crystal & functional & result \\
\hline
HfNI/W$_{0.25}$Mo$_{0.75}$S$_{2}$ bilayer & r2SCAN+rVV10 with HSE06 band edges & conduction band step from W0.25Mo0.75S2 to HfNI 0.204 eV \\
MoSeS/InSe bilayer & r2SCAN+rVV10 with HSE06 band edges & conduction band step from InSe to MoSeS -0.282 eV \\
Mg(OH)$_{2}$/Sb$_{2}$Te$_{3}$ bilayer & r2SCAN+rVV10 with HSE06 band edges & conduction band step from Sb$_{2}$Te$_{3}$ to Mg(OH)$_{2}$ 3.40 eV \\
BiBrTe on GaS & r2SCAN+rVV10 with HSE06 band edges & conduction band step from GaS to BiBrTe -0.981 eV \\
MgI2 on BiClTe & r2SCAN+rVV10 with HSE06 band edges & conduction band step from BiClTe to MgI$_{2}$ 1.91 eV \\
CdCl2 on MgAl2Se4 & r2SCAN+rVV10 with HSE06 band edges & conduction band step from MgAl$_{2}$Se$_{4}$ to CdCl$_{2}$ -0.314 eV \\
MoSi$_{2}$N$_{4}$/Cu$_{2}$WS$_{4}$ bilayer & r2SCAN+rVV10 with HSE06 band edges & conduction band step from Cu$_{2}$WS$_{4}$ to MoSi$_{2}$N$_{4}$ 0.309 eV \\
SrFI/BiClTe bilayer & r2SCAN+rVV10 with HSE06 band edges & conduction band step from BiClTe to SrFI 2.62 eV \\
GaSe/SiH bilayer & r2SCAN+rVV10 with HSE06 band edges & conduction band step from SiH to GaSe -0.700 eV \\
WSi$_{2}$N$_{4}$/W$_{0.25}$Mo$_{0.75}$Se$_{2}$ bilayer & r2SCAN+rVV10 with HSE06 band edges & conduction band step from W0.25Mo0.75Se2 to WSi2N4 0.759 eV \\
WTeS/WSe$_{2}$ bilayer & r2SCAN+rVV10 with HSE06 band edges & conduction band step from WSe$_{2}$ to WTeS -0.839 eV \\
ScOBr/ZrSSe bilayer & r2SCAN+rVV10 with HSE06 band edges & conduction band step from ZrSSe to ScOBr 1.69 eV \\
BN/HgI$_{2}$ bilayer & r2SCAN+rVV10 with HSE06 band edges & conduction band step from HgI$_{2}$ to BN 2.87 eV \\
WSeTe/PbFI bilayer & r2SCAN+rVV10 with HSE06 band edges & conduction band step from PbFI to WSeTe 1.03 eV \\
BN/Bi$_{2}$Te$_{2}$Se bilayer & r2SCAN+rVV10 with HSE06 band edges & conduction band step from Bi$_{2}$Te$_{2}$Se to BN 3.84 eV \\
WSTe/W$_{0.25}$Mo$_{0.75}$Se$_{2}$ bilayer & r2SCAN+rVV10 with HSE06 band edges & conduction band step from W0.25Mo0.75Se2 to WSTe 0.700 eV \\